Simulation summary

Q: What does r2SCAN on HSE06 geometries give for a Ga–Zn defect pair (Ga_In–Zn_In) in cubic In2O3 (charge 0, spin 1/2, on the In site with 6 O at a mean 2.18 Å and the In site with 6 O at a mean 2.19 Å, about C1 symmetry, nucleus: In with 6 O at 2.13 to 2.27 Å, 4.83 Å from the atom with the most spin) (remark: a lower, rearranged state exists; the isotropic part lacks core polarization)?
A: The isotropic ¹¹⁵In hyperfine coupling a is -41.5 MHz and the axial ¹¹⁵In hyperfine coupling b (A∥ = a + 2b) is 1.62 MHz.